Computed values

DFT (r2SCAN) predicts that lithium calcium cobalt hydride (LiCaCoH6) (F-43m, cubic) has an electric field gradient (EFG) V_zz at lithium nuclei of 0.00 ×10²¹ V/m², an electric field gradient (EFG) V_zz at calcium nuclei of 0.00 ×10²¹ V/m², an electric field gradient (EFG) V_zz at cobalt nuclei of 0.00 ×10²¹ V/m², an electric field gradient (EFG) V_zz at hydrogen nuclei of 1.00 ×10²¹ V/m², an asymmetry parameter η of the H EFG tensor of 0.33 and a magnitude of e²qQ/h at the H site of 0.069 MHz. DFT (r2SCAN) gives the Nb-Pd-Al compound Nb2PdAl3 (P63/mmc, hexagonal) an avg. Im ε_inter for λ from 800 to 2500 nm of 45. DFT (r2SCAN) gives the La-Au-In compound La2AuIn3 (Pmm2, orthorhombic) a resistivity–mean free path product along the worst axis of 37.6 ×10⁻¹⁶ Ω m² and a transport spin polarization of -10 %. DFT (r2SCAN) predicts that P2Se2O9 (Cc) has a C44 of 41.9 GPa, a C55 of 36.5 GPa, a C66 of 55.0 GPa, a C15 of -11.4 GPa, a C25 of 2.8 GPa and a C35 of 0.1 GPa.